First-principles data

Within r2SCAN, CsRe(CN)₃ (Fm3̄m) is found to have a plasma frequency of 2.81 eV, a rms Fermi velocity of 5.37 ×10⁵ m/s and a resistivity times mean free path of 34.2 ×10⁻¹⁶ Ω m².

LaSc₃Al₄ (Pmma) was studied in r2SCAN, where its plasma frequency equals 2.64 eV, its rms Fermi velocity equals 3.13 ×10⁵ m/s, its resistivity times mean free path equals 23.8 ×10⁻¹⁶ Ω m², its lowest plasma frequency equals 2.40 eV, its highest plasma frequency equals 2.94 eV and its resistivity times mean free path along best axis equals 20.5 ×10⁻¹⁶ Ω m².

Within r2SCAN+rVV10, Cu₂HgSnTe₂S₂ (Fmm2) is found to have a plasma frequency of 0.59 eV, a rms Fermi velocity of 3.00 ×10⁵ m/s, a resistivity times mean free path of 488 ×10⁻¹⁶ Ω m², a lowest plasma frequency of 0.49 eV, a highest plasma frequency of 0.67 eV and a resistivity times mean free path along best axis of 343 ×10⁻¹⁶ Ω m².

(O₂)Zn₂F₆ (P2/c) was studied in r2SCAN+rVV10, where its plasma frequency equals 0.52 eV, its rms Fermi velocity equals 1.17 ×10⁵ m/s, its resistivity times mean free path equals 236 ×10⁻¹⁶ Ω m², its lowest plasma frequency equals 0.12 eV, its highest plasma frequency equals 0.87 eV and its resistivity times mean free path along best axis equals 89.3 ×10⁻¹⁶ Ω m².